Simulation summary

Compound	Symmetry	Method	Remark	Formation energy [eV/atom]
RbLiZnTeS	No. 20	rSCAN	doubtful: it includes the strain energy of another functional's geometry	-1.1